{"compound": "AuRh₃Sc₄", "space_group": "P4/mmm", "method": "r2SCAN", "unscreened plasma energy of free electrons [eV]": 4.86, "least unscreened plasma energy over polarisations [eV]": 4.50, "lowest plasmon [eV]": 11.14, "plasmonic quality −ε1/ε2 at 633 nm": 0.72, "sunlight absorbed by an opaque piece [%]": 40, "daylight through a 10 nm film [%]": 51}
{"compound": "Sr2Rh4Sn3Ge", "space_group": "P-4m2", "method": "r2SCAN", "unscreened plasma energy of free electrons [eV]": 3.71, "least unscreened plasma energy over polarisations [eV]": 2.21, "lowest plasmon [eV]": 12.21, "plasmonic quality −ε1/ε2 at 633 nm": 0.48, "sunlight absorbed by an opaque piece [%]": 37, "daylight through a 10 nm film [%]": 37}
{"compound": "Mg2Ir2Ge", "space_group": "C2/c", "method": "r2SCAN", "unscreened plasma energy of free electrons [eV]": 1.82, "least unscreened plasma energy over polarisations [eV]": 1.37, "lowest plasmon [eV]": 17.81, "sunlight absorbed by an opaque piece [%]": 49, "daylight through a 10 nm film [%]": 29, "width of hyperbolic range [eV]": 0.00}
{"compound": "Zr3PdN", "space_group": "Cmcm", "method": "r2SCAN", "unscreened plasma energy of free electrons [eV]": 3.36, "least unscreened plasma energy over polarisations [eV]": 2.86, "lowest plasmon [eV]": 14.88, "plasmonic quality −ε1/ε2 at 633 nm": 0.05, "sunlight absorbed by an opaque piece [%]": 44, "daylight through a 10 nm film [%]": 25}
{"compound": "Ti₆SiSb₂", "space_group": "P6̄2m", "method": "r2SCAN", "unscreened plasma energy of free electrons [eV]": 1.54, "least unscreened plasma energy over polarisations [eV]": 1.48, "lowest plasmon [eV]": 17.91, "plasmonic quality −ε1/ε2 at 633 nm": 0.30, "sunlight absorbed by an opaque piece [%]": 44, "daylight through a 10 nm film [%]": 33}
{"compound": "Zn₆Sc₅Ca", "space_group": "Immm", "method": "r2SCAN", "unscreened plasma energy of free electrons [eV]": 3.69, "least unscreened plasma energy over polarisations [eV]": 2.75, "lowest plasmon [eV]": 13.06, "sunlight absorbed by an opaque piece [%]": 47, "daylight through a 10 nm film [%]": 31, "width of hyperbolic range [eV]": 0.00}
{"compound": "In₄Rh₂LaSr", "space_group": "Amm2", "method": "r2SCAN", "unscreened plasma energy of free electrons [eV]": 3.76, "least unscreened plasma energy over polarisations [eV]": 3.54, "lowest plasmon [eV]": 12.09, "sunlight absorbed by an opaque piece [%]": 45, "daylight through a 10 nm film [%]": 29, "width of hyperbolic range [eV]": 0.00}
{"compound": "GaNi₃La₄", "space_group": "Pmm2", "method": "r2SCAN", "unscreened plasma energy of free electrons [eV]": 2.82, "least unscreened plasma energy over polarisations [eV]": 2.06, "lowest plasmon [eV]": 11.76, "plasmonic quality −ε1/ε2 at 633 nm": 0.12, "sunlight absorbed by an opaque piece [%]": 40, "daylight through a 10 nm film [%]": 23}